Calculated properties

We ran DFT (r2SCAN) on LiCdZnGaO4 [Pc] and found that its total magnetic moment per atom is 0.00 μB/atom.

We ran hybrid DFT (HSE06) on SrTa2O4 [Pbcm] and found that its total magnetic moment per atom is 0.00 μB/atom.